the gas-phase dissociative electron attachment e⁻ + InCl2(NSi2H6) → InCl2 + NSi2H6⁻
functional: r2SCAN-D4//ωB97X-D3(BJ)
remark: not checked against measurements
thermodynamic threshold energy at 0 K: 0.06 eV